PBEsol predicts that β-Ge3N4 (space group P63/m) (started as P63) has a lowest optical phonon at the zone centre (negative if imaginary) of 104.9 cm⁻¹ and a mean electronic relative permittivity of 5.182.

GFN1-xTB (tight binding) gives ordered GaP<sub>0.5</sub>As<sub>0.5</sub> (space group C2) (in the In<sub>2</sub>PAs lattice) a lowest optical phonon at the zone centre (negative if imaginary) of 69.11 cm⁻¹.

PET-OMat-S+D3(BJ) (machine-learned potential) predicts that As<sub>2</sub>Se<sub>3</sub> (space group C2/m) has a lowest optical phonon at the zone centre (negative if imaginary) of 57.96 cm⁻¹.

PBE+D3(BJ) predicts that ordered Mg<sub>0.5</sub>Zn<sub>0.5</sub>SnO<sub>3</sub> (space group R3) has a lowest optical phonon at the zone centre (negative if imaginary) of 122.4 cm⁻¹.

PBEsol gives Ti12Cd2TlSn (space group P-6m2) a lowest optical phonon at the zone centre (negative if imaginary) of 70.77 cm⁻¹.

PET-OMat-S (machine-learned potential) predicts that GeHfO<sub>4</sub> (space group R-3m) has a lowest optical phonon at the zone centre (negative if imaginary) of -90.89 cm⁻¹.

EAM (force field) gives AuNi<sub>7</sub> (space group Fm-3m) a lowest optical phonon at the zone centre (negative if imaginary) of 92.68 cm⁻¹.

PET-OMat-S (machine-learned potential) predicts that Br<sub>4</sub>CuLiRb (space group I-4m2) has a lowest optical phonon at the zone centre (negative if imaginary) of -31.26 cm⁻¹.

rev-vdW-DF2 predicts that WS3 (space group Pm-3m) (+2.4% biaxial strain in the (111) plane) (remark: doubtful) has a lowest optical phonon at the zone centre (negative if imaginary) of 26.86 cm⁻¹.

LDA gives a 2D sheet of S<sub>2</sub>W a lowest optical phonon at the zone centre (negative if imaginary) of 299.3 cm⁻¹.

MACE-MPA-0 (machine-learned potential) predicts that GeO<sub>6</sub>PbTi<sub>2</sub> (space group P4mm) has a lowest optical phonon at the zone centre (negative if imaginary) of 21.68 cm⁻¹.

MACE-MPA-0 (machine-learned potential) predicts that ordered NbAs<sub>0.5</sub>P<sub>0.5</sub> (space group Imm2) (under uniaxial strain of +1% in the [100] direction) has a lowest optical phonon at the zone centre (negative if imaginary) of 122.1 cm⁻¹.